First-principles data

Compound & Case & Method & Remark & Solute segregation energy, referenced to a substitutional site in bulk W (negative values favour segregation) [eV] \\
\hline
Cu at the Σ5 (310)/[001] symmetric tilt GB in body-centred cubic W & lowest-energy interstitial site, one solute atom per 0.79 nm² & r²SCAN & this method missed its lab check & -0.69 \\